DFT results

Within r2SCAN, CHf2Zn2 (R-3m) is found to have a Hf 5d PDOS per atom integrated over occupied states of 3.1, an occupied Hf 5d band center relative to the Fermi level of -2.82 eV, a Zn 3d PDOS per atom integrated over occupied states of 10, an occupied Zn 3d band center relative to the Fermi level of -7.60 eV, a C 2p PDOS per atom integrated over occupied states of 3.3 and an occupied C 2p band center relative to the Fermi level of -3.70 eV.
In6Mg5Sc (Immm) was studied in r2SCAN, where its average Sc Bader charge equals 1.33 e, its average Mg Bader charge equals 1.43 e and its average In Bader charge equals -1.42 e.
LiO8Ta4 (Cm) was studied in r2SCAN, where its density ρ equals 9.18 g/cm^3.
PaS4Y (C2/m) was studied in r2SCAN+rVV10, where its Vzz at the Y nucleus equals 4.73 ×10²¹ V/m², its quadrupole asymmetry parameter for yttrium equals 0.05, its Vzz at the Pa nucleus equals 28.3 ×10²¹ V/m² and its quadrupole asymmetry parameter for protactinium equals 0.17.
Within r2SCAN, Ba8Ga2Zn (C2/m) is found to have a magnetization of 0.023 T and a DOS spin polarization at EF of 40 %.
SrCa4Mg5 (P4/mmm) was studied in r2SCAN, where its Sr 4d PDOS at EF (states/eV/Sr atom) equals 1.06 and its Ca 3d PDOS at EF (states/eV/Ca atom) equals 0.84.
Within r2SCAN+rVV10, AuBr5Rb6 (C2/m) is found to have a hole effective mass at 7° from the normal to the ab plane of 9.9 m_0, a valence-band hole effective mass at an angle of 7° to a of 15 m_0 and an effective mass of holes in the b direction of 16 m_0.
TlScI4 (C2/m) was studied in r2SCAN with spin–orbit coupling, where its magnitude of the valence-band spin splitting equals 0.00 meV, its valence-band spin-splitting coefficient α equals 0.00 eV Å, its conduction-electron spin splitting equals 0.00 meV and its linear spin-splitting coefficient of the conduction band equals 0.00 eV Å.
CeLiSb2 (P4/nmm) was studied in r2SCAN+rVV10, where its average Li Bader charge equals 0.85 e, its average Ce Bader charge equals 1.50 e and its average Sb Bader charge equals -1.17 e.
Within r2SCAN+rVV10, C14H8CuN6O2 (P-1) is found to have a N 2p PDOS per atom integrated over occupied states of 3.2, a band center ε_2p − E_VBM of occupied N states of -5.32 eV, a H 1s PDOS per atom integrated over occupied states of 0.6 and a band center ε_1s − E_VBM of occupied H states of -6.63 eV.
Br3SmY (C2/m) was studied in r2SCAN+rVV10, where its electron effective mass mn* (density of states) equals 4.5 m_0, its conduction band effective density of states Nc at room temperature equals 2.4e+20 per cm³, its energy difference between the first and second conduction bands equals 0.01 eV, its effective mass of holes equals 3.3 m_0, its m*_DOS,h equals 6.9 m_0 and its Nv at room temperature equals 4.5e+20 per cm³.
Ba2F8Tc (C2/m) was studied in r2SCAN, where its net magnetic moment μ equals 0.27 μ_B/atom.
Within r2SCAN, MnTi2V3 (R-3m) is found to have an unscreened Drude plasma energy of 3.54 eV, a lowest bare plasma energy over all polarisations of 3.22 eV, a lowest plasmon frequency of 10.30 eV, a plasmonic figure of merit −ε′/ε″ at 633 nm of 0.02, a solar absorptance of an opaque sample of 37 % and a VLT (10 nm film) of 13 %.
Within r2SCAN, LaSrZn2 (P4/mmm) is found to have a spectral width of the indefinite-permittivity range of 0.00 eV and an average interband ε₂ between 800 and 2500 nm of 34.
O8PVY2 (I-4m2) was studied in r2SCAN, where its me* in the ab plane equals 2.0 m_0 and its effective electron mass in the c direction equals 2.2 m_0.
Within r2SCAN, ZrMn6GaGe5 (P-6m2) is found to have a Zr 4d PDOS at EF (states/eV/Zr atom) of 0.42, a Mn 3d PDOS at EF (states/eV/Mn atom) of 0.32, a Ga 4s PDOS at EF (states/eV/Ga atom) of 0.010, a Ga 4p PDOS at EF (states/eV/Ga atom) of 0.098, a Ge 4s PDOS at EF (states/eV/Ge atom) of 0.005 and a Ge 4p PDOS at EF (states/eV/Ge atom) of 0.085.
NaLi2TaSe4 (P-42m) was studied in r2SCAN+rVV10, where its modulus of the lithium nuclear quadrupole coupling e²Qq/h equals 0.046 MHz, its highest zero-field quadrupole resonance frequency of the Li nuclei equals 0.024 MHz, its Vzz at the Ta nucleus equals 3.72 ×10²¹ V/m², its quadrupole asymmetry parameter for tantalum equals 0.00, its modulus of the tantalum nuclear quadrupole coupling e²Qq/h equals 285 MHz and its highest zero-field quadrupole resonance frequency of the Ta nuclei equals 61.1 MHz.
Within r2SCAN+rVV10, Mg4SSe2Te (P-4m2) is found to have a modulus of rigidity of 16.2 GPa, a Young's modulus E of 43.9 GPa, a Poisson's coefficient ν of 0.35, a density ρ of 3.22 g/cm^3, a bulk modulus (K) of 49.2 GPa and a universal anisotropy index (5G_V/GR + KV/KR − 6) of 1.3.
Within r2SCAN, HfNi2Si2 (I4/mmm) is found to have a volume per atom of 13.3 Å3/atom.
Br4Cl8Pd3Rb6 (Amm2) was studied in r2SCAN+rVV10, where its me* equals 1.10 m_0.
Nb4SnB3 (P63/mmc) was studied in r2SCAN, where its ratio of absorption cross-section to particle volume for a small sphere suspended in water at wavelengths of 400 to 700 nm equals 10 μm²/μm³ and its ratio of absorption cross-section to particle volume for a small sphere suspended in water at wavelengths of 700 to 1350 nm equals 5.1 μm²/μm³.
Within r2SCAN+rVV10, ordered HgTe0.5S0.5 (R3m) is found to have an average Bader volume of Hg of 27.6 Å3, an average Bader volume of Te of 37.1 Å3 and an average Bader volume of S of 27.8 Å3.
Within r2SCAN, BaSc2Pt9 (R-3m) is found to have a volume per atom of 18.3 Å3/atom.
CoNi2Zr (P4/mmm) was studied in r2SCAN, where its K0 equals 180 GPa.